Simulation summary

- diamond cubic Si (Fd-3m), (001) surface, 4.1 Å film, hydrogen-capped: AM05 CBM depth below vacuum 3.44 eV
- InTe (P63/mmc), sheet, 3 layers: HSE06@PBE CBM depth below vacuum 4.01 eV
- monoclinic ordered Sn0.5Ge0.5Se (No. 11), 2D slab, layer number N = 1: vdW-DF-cx (remark: doubtful) CBM depth below vacuum 3.26 eV
- w-BN (P63mc), (11-20) surface, 6.4 Å film: PBEsol CBM depth below vacuum 2.97 eV; vs experiment: BN (cubic, F-43m): electron affinity = -0.3 eV